First-principles data

Formula	Space group	Theory	Result
SnBa<sub>3</sub>S<sub>4</sub>	Pmm2	r²SCAN+rVV10 and r²SCAN	dimensionless Fröhlich coupling strength for electrons 3.28; polaronic binding energy of a conduction electron 87 meV
Mg5Te4S	P3m1	r²SCAN+rVV10 and r²SCAN	dimensionless Fröhlich coupling strength for electrons 1.01; polaronic binding energy of a conduction electron 38 meV; electron polaron mass 0.57 m_0